First-principles data

Ti3InB (titanium indium boride) [Pm-3m] by r2SCAN (remark: without LO-TO splitting) -> highest phonon wavenumber at q = 0 (without LO–TO splitting) 674 cm-1
HfNbWC2 (hafnium niobium tungsten carbide) [R3m] by HSE06 -> V/N 12.9 Å3/atom
ordered SnSSe0.5Te0.5 [P3m1], +0.5% uniaxial deformation along [1-100] by vdW-DF-cx -> DOS within ~0.2 eV of EF 0.247 states/eV per atom, E_strained − E_unstrained 0.086 meV per atom, axial stress under uniaxial loading (tensile positive) 0.273 GPa
ordered InP0.4Sb0.6 [Imm2] by HSE06 -> computed minimum vertical band gap 0.311 eV
PdPbF6 (palladium lead fluoride) [R-3] by optB88-vdW -> computed minimum vertical band gap 1.851 eV
intermetallic CrIr3 [Pm-3m] by SCAN+rVV10 -> DOS within ~0.2 eV of EF 0.632 states/eV per atom, ⟨vF⟩ 6.233 10⁵ m/s, spin polarization near the Fermi level 35.95 %, highest spin magnetic moment among all atomic sites 2.044 μ_B
In2Ga3P4Sb [R3m], -0.8% biaxial strain in the (0001) plane by PBEsol -> E_strained − E_unstrained 1.407 meV per atom, average in-plane normal stress (+ tensile, − compressive) -1.194 GPa
Al3Pb [Pm-3m] by PBEsol -> incompressibility 57 GPa